Simulation summary

Q: What does r2SCAN+rVV10 give for the band of the antisymmetric C-H stretch of CH3 bonded to N (2 modes per cell) at the reacting site after the step SiMe3(NMe2) → SiMe3* + NMe2* on clean Al(111) surface (A_cell = 1.1 nm²) (remark: such values missed their lab check in r2SCAN+rVV10; the product may have lower forms)?
A: The harmonic band position averaged over modes with intensities as weights is 3035 cm⁻¹, the Morse-corrected vibrational frequency is 2900 cm⁻¹ and the ν̃_harm with H replaced by ²H is 2246 cm⁻¹.

Q: What does DFT-r2SCAN give for a nearest-neighbor v_{In}–N_{O} pair in indium gallium zinc oxide (#10) (Ga and Zn ordered in rows, charge +1, C1 symmetry, local vibrational mode: the 3rd highest of 3 found about its light atoms, mostly of atoms other than the defect's N) (remark: its lab check passed, but had no case like this; the defect has a further local mode, which wasn't calculated; may lie within the host's longitudinal optical band)?
A: The harm. freq. is 715 cm⁻¹ and the harmonic vibrational frequency with the defect's ¹⁴N replaced by ¹⁵N is 714 cm⁻¹.

Q: What does r2SCAN+rVV10 give for a gain peak (mostly the O-H stretch of OH bonded to Hf and Mo) in the infrared difference spectrum (after less before, reacting groups only, field normal to the surface, 20 cm-1 line width) of the step O-H* + MoO2Cl2 → O-MoO2Cl* + HCl on amorphous HfO2 with 6.7 OH per nm² (1.2 nm² cell) (remark: such values missed their lab check in r2SCAN+rVV10; one small patch, and a learned potential made the glass; the product may have lower forms)?
A: The harm. freq. is 3718 cm⁻¹.

Q: What does r2SCAN+rVV10 give for the band of the O-H stretch of weakly hydrogen-bonded OH bonded to Si (the higher in wavenumber of 2 such; 3 modes per cell) at the reacting site before the step O-H* + Hf(OiPr)4 → O-Hf(OiPr)3* + iPrOH on α-cristobalite SiO2(101) slab bearing 4.9 single silanols (≡Si-OH) per square nanometer of surface (A_cell = 1.6 nm²) (remark: such values missed their lab check in r2SCAN+rVV10)?
A: The harmonic band position averaged over modes with intensities as weights is 3773 cm⁻¹ and the ν̃_harm with H replaced by ²H is 2747 cm⁻¹.

Task: estimate the r2SCAN+rVV10 result for the band of the Si-H stretch of SiH bonded to three Si (3 modes per cell) at the reacting site before the step Si-H* + Hf(NEt2)4 → Si-Hf(NEt2)3* + HNEt2 on H/Si(100)-(2×1) at 1 ML coverage (one H on each dimerized Si) (A_cell = 1.2 nm²).
Answer: harmonic band position averaged over modes with intensities as weights 2157 cm⁻¹, Morse-corrected vibrational frequency 2076 cm⁻¹ and ν̃_harm with H replaced by ²H 1552 cm⁻¹

Task: estimate the HSE06 at r2SCAN's lattice result for interstitial H next to interstitial H in HfZrO4 (Pc) (polar orthorhombic phase, Hf and Zr in alternate (001) planes, charge -2, C1 symmetry, local vibrational mode: the highest of 6).
Answer: ω_harm (96-site cell, 1 k-point) 1675 cm⁻¹

Task: estimate the rev-vdW-DF2 result for the band of the symmetric Ru-C stretch of CH3 bonded to three Ru (one mode per cell) at the reacting site after the step AlMe3 → AlMe2* + Me* on Ru(0001)-(2×2)-O (hcp hollow, 1/4 ML) (A_cell = 1.0 nm²) (remark: such values missed their lab check in r2SCAN+rVV10; the product may have lower forms).
Answer: harm. freq. 364 cm⁻¹

Task: estimate the r2SCAN+rVV10 result for the band of the scissor of NH2 bonded to Si (one mode per cell) at the reacting site after the step N-HfCl2(NH2)* + NH3 → N-HfCl(NH2)2* + HCl (earlier: HfCl4 binds at N-H and loses Cl as HCl, then NH3 replaces the grafted group's Cl with NH2, releasing HCl) on β-Si3N4(0001) (NH2: 6.0 nm⁻², NH: 6.0 nm⁻²) (A_cell = 1.5 nm²) (remark: such values missed their lab check in r2SCAN+rVV10; the product may have lower forms).
Answer: harm. freq. 1601 cm⁻¹ and ν̃_harm with H replaced by ²H 1186 cm⁻¹

Task: estimate the r2SCAN+rVV10 result for the band of the antisymmetric C-H stretch of CH3 bonded to C (4 modes per cell) at the reacting site after the step AlMe2(OiPr) → AlMe(OiPr)* + Me* on bare Mo(110) (1.1 nm² cell) (remark: such values missed their lab check in r2SCAN+rVV10; the product may have lower forms).
Answer: harmonic band position averaged over modes with intensities as weights 3081 cm⁻¹, Morse-corrected vibrational frequency 2952 cm⁻¹ and ν̃_harm with H replaced by ²H 2280 cm⁻¹

Q: What does rev-vdW-DF2 give for the band of the skeletal bend at CH bonded to two C and Ir (the 2nd highest in wavenumber of 4 such; one mode per cell) at the reacting site after the step RuCp2 → Ru(C5H5)* + C5H5* on p(2×2)-O on Ir(111) at a quarter monolayer in fcc hollows (A_cell = 1.0 nm²) (remark: such values missed their lab check in r2SCAN+rVV10; the product may have lower forms)?
A: The harm. freq. is 623 cm⁻¹.

Task: estimate the HSE06 at r2SCAN's lattice result for interstitial C in 3C-SiC (F-43m) (3C polytype, charge +1, D2 but nearly D2d symmetry, local vibrational mode: the only one, mainly a stretch of C-C).
Answer: harm. freq. 1629 cm⁻¹